Computed values

r²SCAN on r²SCAN+rVV10 geometries predicts that a C atom (in C3H8N; bonded to 2 H, N and C) of the adsorbed product of the step Hf(NEtMe)4 → Hf(NEtMe)3* + NEtMe* on clean β-Si3N4(0001) surface (0.67 nm⁻² coverage) (remark: the surface is metastable, as it has a lower form; the product may have lower forms) has a Bader charge of C (ground state) of 0.42 e, a Bader charge of C (with the core hole, counting its charge) of -0.73 e and an adsorbate's gain of Bader electrons with the core hole (which overstates the charge transfer) of 0.16.
r²SCAN on r²SCAN+rVV10 geometries gives a C atom (in C12H31N4W; bonded to 3 H and C; one of 6 alike) of reacted W(NtBu)2(NMe2)2 (turned into C12H31N4W (with H from the slab, on O)) on (0001) face of low quartz (α-SiO2), terminated by geminal silanols at 9.7 per nm² (0.70 nm⁻² coverage) (remark: other products may be lower) a Bader charge of C (ground state) of 0.00 e, a Bader charge of C (with the core hole, counting its charge) of -1.08 e, an adsorbate's gain of Bader electrons with the core hole (which overstates the charge transfer) of 0.08 and a range of the initial-state C 1s shifts over the like atoms (highest less lowest) of 0.25 eV.
r²SCAN on r²SCAN+rVV10 geometries predicts that a C atom (in C5HF6O2; bonded to H and 2 C) of reacted hexafluoroacetylacetone (enol) (split into C5HF6O2 (on In and Zn) and H (on O)) on bare amorphous InGaZnO4 (coverage 0.86 per nm²) (remark: one small patch, and a learned potential made the glass; other products may be lower) has a Bader charge of C (ground state) of -0.04 e, a Bader charge of C (with the core hole, counting its charge) of -1.25 e and an adsorbate's gain of Bader electrons with the core hole (which overstates the charge transfer) of 0.21.
r²SCAN on r²SCAN+rVV10 geometries gives a C atom (in C4F5; bonded to 2 C, and to Co of the surface) of reacted hexafluorobutadiene (split into C4F5 (on Co and Si) and F (on Si)) on bare CoSi2(111), ending in a Si-Co-Si trilayer (coverage 0.91 per nm²) (remark: other products may be lower) a Bader charge of C (ground state) of 0.02 e, a Bader charge of C (with the core hole, counting its charge) of -1.16 e and an adsorbate's gain of Bader electrons with the core hole (which overstates the charge transfer) of 0.80.
r²SCAN on r²SCAN+rVV10 geometries gives a C atom (bonded to 2 O, and to 3 Ru of the surface) of intact adsorbed CO2 on clean Ru(0001) (0.99 nm⁻² coverage) a Bader charge of C (ground state) of 1.30 e, a Bader charge of C (with the core hole, counting its charge) of 0.29 e and an adsorbate's gain of Bader electrons with the core hole (which overstates the charge transfer) of 1.00.
r²SCAN on r²SCAN+rVV10 geometries predicts that a C atom (in C6H6N; bonded to N and 2 C) of the adsorbed product of the step OH* + aniline → NHPh* + H2O on bixbyite-phase In2O3(111) after hydroxylation, with 3.4 OH/nm² in bridging positions (0.56 nm⁻² coverage) (remark: the product may have lower forms) has a Bader charge of C (ground state) of 0.48 e, a Bader charge of C (with the core hole, counting its charge) of -0.78 e and an adsorbate's gain of Bader electrons with the core hole (which overstates the charge transfer) of 0.25.
r²SCAN on r²SCAN+rVV10 geometries predicts that a C atom (in C5H13O2Si; bonded to 2 H and 2 C) of the adsorbed product of the step O-H* + Si(nPr)(OMe)3 → O-Si(nPr)(OMe)2* + MeOH on hydroxylated (-111) surface of monoclinic HfO2 with 2.3 terminal and 2.3 bridging OH groups per nm² (0.76 nm⁻² coverage) (remark: the product may have lower forms) has a Bader charge of C (ground state) of 0.04 e, a Bader charge of C (with the core hole, counting its charge) of -1.06 e and an adsorbate's gain of Bader electrons with the core hole (which overstates the charge transfer) of 0.11.
r²SCAN on r²SCAN+rVV10 geometries gives a C atom (bonded to 3 F and C) of intact adsorbed CF3COOH on (0001)-oriented α-Al2O3 with its surface hydroxylated to 15.3 bridging OH per nm² (0.73 nm⁻² coverage) (remark: partly dissociated, with a bond stretched by over 18%) a Bader charge of C (ground state) of 1.87 e, a Bader charge of C (with the core hole, counting its charge) of 0.94 e and an adsorbate's gain of Bader electrons with the core hole (which overstates the charge transfer) of 0.09.